Computed values

- orthorhombic PdAgTa (space group Ama2): HISS density of states within about 0.4 eV of the Fermi level 0.301 states/eV per atom, highest zone-centre vibration of the computed cell 201.9 cm⁻¹
- Mn2GaSi (space group Cmmm): PBEsol+SOC density of states within about 0.4 eV of the Fermi level 0.676 states/eV per atom, largest spin moment on one atom 1.959 μB, largest orbital moment on one atom, in size 0.021 μB
- orthorhombic RuNb (space group Pmmn): SG4 density of states within about 0.4 eV of the Fermi level 1.204 states/eV per atom, Drude plasma energy (mean over directions) 6.197 eV, resistivity times mean free path, ρλ (mean over directions) 5.792 10⁻¹⁶ Ω m²
- trigonal NbTaTiC$_{3}$ (space group P$\bar{3}$m1): LDA density of states within about 0.4 eV of the Fermi level 0.312 states/eV per atom